{"compound": "β-Si3N4(0001) with F and NH coverages of 6.0 and 6.0 nm⁻²", "system": "etch step (*N)2SiF2 + HF(g) + H2O(g) → (*N)SiF3 + *NH + H2O(g) (HF breaking the Si-N back bond, with H2O as the proton's relay; once the site has reacted with 1 HF; the site also has a dative bond to *NH2), periodic slab with a lateral area of 1.50 nm²", "method": "r2SCAN+rVV10", "Si-F distance at the transition state (a bond that the reaction forms) [Å]": 2.23, "O-H distance at the transition state (a bond that the reaction forms) [Å]": 1.27, "N-H distance at the transition state (a bond that the reaction forms) [Å]": 1.42, "scissile F–H bond length in the transition structure [Å]": 1.07, "scissile O–H bond length in the transition structure [Å]": 1.05, "scissile Si–N bond length in the transition structure [Å]": 2.09}
{"compound": "a-Si2N2O with coverages of 1.7 nm⁻² for NH2, 3.4 nm⁻² for OH and 3.4 nm⁻² for NH", "system": "etch step (*N)(*O)2SiF + HF(g) → (*N)(*O)SiF2 + *OH (HF breaking the Si-O back bond), at the Si initially bonded to F (1.59 Å), O (1.62 Å), O (1.62 Å) and N (1.70 Å), breaking its 1.62 Å bond, 1.18 nm² cell", "method": "r2SCAN+rVV10", "remark": "one patch of a glass that a learned potential made; one site of one small amorphous model; the surface is metastable, as it has a lower form", "Si-F distance at the transition state (a bond that the reaction forms) [Å]": 2.12, "O-H distance at the transition state (a bond that the reaction forms) [Å]": 1.05, "scissile F–H bond length in the transition structure [Å]": 1.40, "scissile Si–O bond length in the transition structure [Å]": 1.73, "TS imag. freq. (lower limit) [cm^-1]": 397}